First-principles data

| compound | symmetry | system | functional | remark | ⁸⁹Y Fermi contact coupling a_iso [MHz] | axial component b of the ⁸⁹Y hyperfine tensor (where A∥ = a + 2b) [MHz] |
|---|---|---|---|---|---|---|
| cubic yttria | Ia-3 | v_Y center, charge +2, spin 3/2, on the Y site with 6 O at a mean 2.28 Å, about C2 symmetry, nucleus: Y with 6 O at 2.22 to 2.32 Å, 2.29 Å from the atom with the most spin, mean of 2 alike | HSE06 hybrid DFT | the state is in doubt; the ground state is unsure; the isotropic part lacks core polarization | 2.20 | 0.08 |